1. Pt-Ag-In compound Pt3AgIn2 [P4/mmm]: PBEsol bulk modulus 173 GPa
2. ordered Mg0.25Cd0.75Te [P-43m]: PBEsol bulk modulus 40 GPa
3. indium bismuth selenide In5BiSe4 [Immm]: r2SCAN bulk modulus 52 GPa
4. Ta3TiC2Pb2 [P3m1]: PBEsol bulk modulus 159 GPa